Simulation summary

* potassium yttrium copper sulfide (KY<sub>2</sub>CuS<sub>4</sub>) in #63, absolute temperature 300 K: r²SCAN third-order anharmonic force in classically sampled thermal configurations as a percent of the harmonic force 20, four-phonon percentage of the total scattering rate of heat-carrying phonons 12, percentage of lattice thermal conductivity from wave-like tunnelling 5
* La<sub>2</sub>Hf<sub>2</sub>O<sub>5</sub>Se<sub>2</sub> in #139, absolute temperature 300 K: r²SCAN third-order anharmonic force in classically sampled thermal configurations as a percent of the harmonic force 15, four-phonon percentage of the total scattering rate of heat-carrying phonons 7, percentage of lattice thermal conductivity from wave-like tunnelling 3
* strontium calcium copper oxide (Sr<sub>3</sub>CaCu<sub>2</sub>O<sub>6</sub>) in #8, absolute temperature 300 K: r²SCAN third-order anharmonic force in classically sampled thermal configurations as a percent of the harmonic force 17, four-phonon percentage of the total scattering rate of heat-carrying phonons 5, percentage of lattice thermal conductivity from wave-like tunnelling 7
* cadmium beryllium sulfide (Cd<sub>3</sub>BeS<sub>4</sub>) in #215, absolute temperature 600 K: r²SCAN third-order anharmonic force in classically sampled thermal configurations as a percent of the harmonic force 29, four-phonon percentage of the total scattering rate of heat-carrying phonons 24, percentage of lattice thermal conductivity from wave-like tunnelling 5
* lanthanum indium oxide (LaInO<sub>3</sub>) in #185, absolute temperature 300 K: r²SCAN third-order anharmonic force in classically sampled thermal configurations as a percent of the harmonic force 17, four-phonon percentage of the total scattering rate of heat-carrying phonons 6, percentage of lattice thermal conductivity from wave-like tunnelling 5
* potassium holmium beryllium fluoride (KHoBeF<sub>6</sub>) in #11, absolute temperature 300 K: r²SCAN third-order anharmonic force in classically sampled thermal configurations as a percent of the harmonic force 19, four-phonon percentage of the total scattering rate of heat-carrying phonons 27, percentage of lattice thermal conductivity from wave-like tunnelling 32
* ZnAl2TeSe3 in P1, at 300 K: r²SCAN+rVV10 third-order anharmonic force in classically sampled thermal configurations as a percent of the harmonic force 18, four-phonon percentage of the total scattering rate of heat-carrying phonons 7, percentage of lattice thermal conductivity from wave-like tunnelling 1
* AgSnTeO6 in C2/c, at 300 K: r²SCAN third-order anharmonic force in classically sampled thermal configurations as a percent of the harmonic force 14, four-phonon percentage of the total scattering rate of heat-carrying phonons 8, percentage of lattice thermal conductivity from wave-like tunnelling 3